First-principles data

## clean W(110), reaction Hf(MeCp)2Me(OMe) → Hf(MeCp)2(OMe)* + Me* (Hf(MeCp)2Me(OMe) = methoxo(methyl)bis(methylcyclopentadienyl)hafnium) at a full inhibitor layer of butanal (bound by butanal → C4H7O* + ½ H2; 4.0 per nm²), less one molecule per cell,, 1.48 nm² cell
rev-vdW-DF2//r²SCAN+rVV10 results
remark: not checked against measurements; from a constrained structure, not a true saddle; the inhibitors move aside, over an unknown barrier
transition-state level, with the zero of energy at the separated reactants: 2.22 eV
Ea from the adsorbed state: 3.16 eV
inhibitor-induced shift in transition-state energy (inhibited minus uninhibited surface, each at its best site): 4.76 eV

## clean (100)-oriented TiN surface, reaction Ru(EtCp)(dmpd) → Ru(dmpd)* + EtCp* (Ru(EtCp)(dmpd) = (2,4-dimethylpentadienyl)(ethylcyclopentadienyl)ruthenium) at a full inhibitor layer of pyridine (bound by pyridine → C5H4N* + ½ H2; 4.5 per nm²), 1.78 nm² cell
optB88-vdW//r²SCAN+rVV10 results
remark: not checked against measurements; from a constrained structure, not a true saddle
transition-state level, with the zero of energy at the separated reactants: 7.05 eV
Ea from the adsorbed state: 7.85 eV
inhibitor-induced shift in transition-state energy (inhibited minus uninhibited surface, each at its best site): 6.86 eV

## a-TiO2 with an OH site density of 4.1 sites/nm², reaction HfCl4 → HfCl4* (between the inhibitors) at a full inhibitor layer of 3-hexyne (bound by hexyne + H* → C6H11*; 2.7 per nm²), 1.46 nm² cell
optB88-vdW//r²SCAN+rVV10 results
remark: not checked against measurements; a lower path may exist; one patch of a glass that a learned potential made; the top may be a constrained point on the way into the layer
transition-state level, with the zero of energy at the separated reactants: -0.30 eV
Ea from the adsorbed state: 1.53 eV

## clean Cu(111), reaction [C2H3O2]* + Hf(MeCp)2Me(OMe) → Me* + [C2H3O2]Hf(MeCp)2(OMe)* (Hf(MeCp)2Me(OMe) = methoxo(methyl)bis(methylcyclopentadienyl)hafnium) at a full inhibitor layer of acetic acid (bound by AcOH → C2H3O2* + ½ H2; 6.7 per nm²), less one molecule per cell,, 1.48 nm² cell
rev-vdW-DF2//r²SCAN+rVV10 results
remark: not checked against measurements; an unconfirmed saddle
transition-state level, with the zero of energy at the separated reactants: 0.92 eV
Ea from the adsorbed state: 1.50 eV

## a-SiO2 with an OH site density of 4.1 sites/nm², reaction O-H* + MoO2Cl2 → O-MoO2Cl* + HCl at a full inhibitor layer of dichlorodimethylsilane (bound by SiMe2Cl2 + H* → SiC2H6Cl* + HCl; 2.8 per nm²), 1.45 nm² cell
HSE06-D3(BJ)//r²SCAN+rVV10 results
remark: not checked against measurements; one patch of a glass that a learned potential made; the slab has a lower form
transition-state level, with the zero of energy at the separated reactants: 0.42 eV
Ea from the adsorbed state: 0.98 eV
ΔE, separated reactants → adsorbed products: 0.19 eV
reaction energy to the fully separated products, referenced to the separated reactants: 0.19 eV

## hydroxylated ZrO2(-111) in the monoclinic phase, with 4.5 bridging OH/nm², reaction O-H* + Zr(NMe2)4 → O-Zr(NMe2)3* + HNMe2 (Zr(NMe2)4 = tetrakis(dimethylamido)zirconium) at a full inhibitor layer of acetic acid (bound by AcOH + OH* → C2H3O2* + H2O; 4.5 per nm²), less one molecule per cell,, 1.33 nm² cell
rev-vdW-DF2//r²SCAN+rVV10 results
remark: not checked against measurements; an unconfirmed saddle
transition-state level, with the zero of energy at the separated reactants: -0.81 eV
Ea from the adsorbed state: 0.02 eV
inhibitor-induced shift in transition-state energy (inhibited minus uninhibited surface, each at its best site): 1.19 eV

## NH2/NH-terminated amorphous Si3N4 (4.3 NH2/nm², 4.3 NH/nm²), reaction [C2H2N3]* + Ru(tmm)(CO)3 → [C2H2N3]Ru(tmm)(CO)2* + CO (Ru(tmm)(CO)3 = tricarbonyl(trimethylenemethane)ruthenium) at a full inhibitor layer of 1,2,4-triazole (bound by triazole + NH2* → C2H2N3* + NH3; 3.4 per nm²), less one molecule per cell,, 1.16 nm² cell
HSE06-D3(BJ)//r²SCAN+rVV10 results
remark: not checked against measurements; from a constrained structure, not a true saddle; its edge-sharing tetrahedra may be unusually reactive; one patch of a glass that a learned potential made; the slab has a lower form
transition-state level, with the zero of energy at the separated reactants: 0.34 eV
Ea from the adsorbed state: 1.14 eV

## clean Ru(0001), reaction [C5HF6O2]* + Ru(EtCp)2 → EtCp* + [C5HF6O2]Ru(EtCp)* (Ru(EtCp)2 = bis(ethylcyclopentadienyl)ruthenium) at a full inhibitor layer of hexafluoroacetylacetone (enol) (bound by Hhfac → C5HO2F6* + ½ H2; 2.5 per nm²), 1.57 nm² cell
optB88-vdW//r²SCAN+rVV10 results
remark: not checked against measurements; from a constrained structure, not a true saddle; its electronic state is in doubt
transition-state level, with the zero of energy at the separated reactants: 5.26 eV
Ea from the adsorbed state: 6.18 eV